formula, space group, method, remark, lowest optical phonon at the zone centre (negative if imaginary) [cm⁻¹]
Ni4In5Ga3, P-43m, MACE-MPA-0 (machine-learned potential), -, 65.55
K2NiF4-type distrontium stannate, I4/mmm, rigid-ion Morse (force field), -, 88.52
InB5P6, Amm2, GFN1-xTB (tight binding), -, -359.9
InAl5, C2/m, SevenNet-0 (machine-learned potential), doubtful: it relaxed to a cell whose proportions differ from the given one's by over 8%, 44.04